CoPt2NiSi4 (Pm) was studied in DFT-r2SCAN, where its near-Fermi-level density of states (DOS, window half-width ≈ 0.2 eV) equals 0.284 states/eV per atom. Within DFT-PBEsol, Al4SbPAs2 (Pm) (-3% biaxial strain in the (001) plane) is found to have a V/N of 22.7 Å^3/atom.